Calculated properties

Ga₂In₃Sb₃Te₃ (Pmm2, orthorhombic) by optB88-vdW (remark: doubtful: it includes the strain energy of another functional's geometry) → energy of mixing from Ga5Sb3Te3 and In5Sb3Te3 in the Pmm2 structure 3.910 meV/atom